First-principles data

Task: estimate the r²SCAN+rVV10 result for GeH4 adsorbed on W(110), with half a layer of O in threefold hollows (2×1) (coverage 0.88 per nm², intact) (remark: at best metastable, as a reacted form is lower in r2SCAN+rVV10).
Answer: shortest H(adsorbate)-W(surface) bond length 1.98 Å and maximum adsorption-induced Ge–H bond length change 0.079 Å